We ran PBEsol on the (100) surface plane of tetragonal Ag3Hf in P4/nmm, tetragonal (8.0 Å film) and found that its specific surface energy is 1.5 J m⁻².
We ran LDA on the (100) surface plane of monoclinic GeSi3TiZr in C2, monoclinic (6.5 Å film) (remark: doubtful: it includes the strain energy of another functional's geometry) and found that its specific surface energy is 1.9 J m⁻².
When the (100) surface plane of tetragonal Ga5HfMg2 in I4/mmm, tetragonal (6.0 Å film) is calculated with r2SCAN, the specific surface energy is 1.0 J m⁻².
When the (11-20) surface plane of rhombohedral ordered Mg1.5Zn1.5La in R3m, rhombohedral (5.0 Å film) is calculated with r2SCAN, the specific surface energy is 1.0 J m⁻².
We ran r2SCAN on the (100) surface plane of orthorhombic AuLa3Rh in Cmcm, orthorhombic (8.2 Å film) and found that its specific surface energy is 0.9 J m⁻².
When the (100) surface plane of monoclinic SScSe in P2_1, monoclinic (11.0 Å film) is calculated with r2SCAN+D3(BJ)-ATM (remark: doubtful: it includes the strain energy of another functional's geometry), the specific surface energy is 0.8 J m⁻².
When the (100) surface plane of tetragonal Cu2GdGe2 in I4/mmm, tetragonal (6.0 Å film) is calculated with PBEsol, the specific surface energy is 1.6 J m⁻².
When the (110) surface of Nb6CP2 in C2/m (6.3 Å film) is calculated with PBEsol, the specific surface energy is 2.9 J m⁻².
When the (10-10) surface of Ti3MoAl2 in P-3m1 (11.6 Å film) is calculated with r2SCAN, the specific surface energy is 2.4 J m⁻².
When the (100) surface plane of orthorhombic Fe3Ni2 in Pmna, orthorhombic (8.0 Å film) is calculated with r2SCAN+rVV10 (remark: doubtful: it includes the strain energy of another functional's geometry), the specific surface energy is 2.6 J m⁻².
We ran PBEsol on the (10-11) surface plane of rhombohedral CrV4 in R-3m, rhombohedral (10.3 Å film) and found that its specific surface energy is 3.1 J m⁻².
We ran WC on the (100) surface plane of tetragonal Mg3Rh4W in I4/mmm, tetragonal (6.5 Å film) (remark: doubtful: it includes the strain energy of another functional's geometry) and found that its specific surface energy is 2.1 J m⁻².